Simulation summary

When BaSrNH (R-3m, no. 166) is calculated with r²SCAN+rVV10, the ρ_calc is 4.66 g/cm³ and the cohesive energy is 3.58 eV atom⁻¹.

We ran r²SCAN+rVV10 on RbCuZnI6 (P2) and found that its ρ_calc is 4.48 g/cm³, its energy relative to competing phases is 83 meV/atom and its cohesive energy is 2.31 eV atom⁻¹.